First-principles data

H interstitial solute at the 70° (10 -6 -4 1)/(8 -6 -2 -9) asymmetric GB in hcp-Ru, site no. 14 of 112 in order of increasing energy from a machine-learning potential, 0.99 solutes per nm² | RPBE (remark: not checked against measurements) | ΔE_seg (reference: solute at its most stable site in bulk Ru, negative = favourable) -0.25 eV